Simulation summary

r²SCAN + T-matrix gives C on P's site in zinc-blende AlP [F-43m] (charge -1) (remark: not checked against measurements; the defect's scattering is probably a little low; a weak resonance can come from the cell's size) a resonant frequency of phonon–defect scattering of 6.6 THz.
ωB97M-V//ωB97X-D3(BJ) predicts that the gas-phase dissociation SnCl3(acac)⁺ → SnCl2(acac) + Cl⁺ (acac: acetylacetonato) (remark: not checked against measurements) has a ΔE_diss(0 K) of 7.55 eV.
PBEsol predicts that KNa2 [P63/mmc] (r2SCAN structure) (remark: a lower, magnetic state may exist) has a ρλ along the a axis at constant λ of 23.3 ×10⁻¹⁶ Ω m², a product of bulk resistivity and electron mean free path for current along c, with constant mean free path of 22.4 ×10⁻¹⁶ Ω m² and a ρλ (constant λ, from direction-averaged σ) of 23.0 ×10⁻¹⁶ Ω m².
r2SCAN predicts that interstitial Cu at the Σ13 (510)[001] symmetric tilt grain boundary in diamond-cubic Si (charge state q = +1, one solute per 1.51 nm² of boundary) (remark: not checked against measurements; no finite-size charge correction) has a solute trapping energy at the most stable trap site relative to an interstitial site in bulk Si, negative if trapped of -0.50 eV.
r²SCAN-D4//ωB97X-D3(BJ) predicts that gaseous NI3 (name: nitrogen triiodide) (remark: this method's mean absolute error is over its lab check's limit) has an IE_v of 8.48 eV.
r²SCAN+rVV10 gives the polar Pca2₁ phase of ZrO2 doped with N on 3.12% of anion sites and compensated by vacancies on 1.56% of O sites ((001)-oriented film, 0% biaxial strain, Zr32O61N2 supercell) a mean qB(Zr) of 2.67 e, a mean qB(O) of -1.35 e and a mean qB(N) of -1.69 e.
r²SCAN with HSE06 band edges predicts that Ti_{i} in cubic GaAs (best-case growth conditions for incorporation, μ_Ti = -1.32 eV with the elemental standard state as zero) (remark: a lower state may be missing; an unsure finite-size correction; not checked against measurements) has a defect formation energy at the valence band maximum (q = +4) of 2.17 eV and a defect formation energy at the valence band maximum (q = +3) of 1.79 eV.
HSE06 on r²SCAN geometries predicts that an O atom (bonded to 1 In, 1 Ga and 1 Zn at 1.81 to 2.08 Å) in amorphous mixed oxide of indium, gallium and zinc in the atomic proportions 2:1:2 (quenched structure 2, no defects) (remark: such values missed their lab check; a learned potential made the glass) has an electric quadrupole coupling constant C_Q of the O-17 nucleus of 4.27 MHz.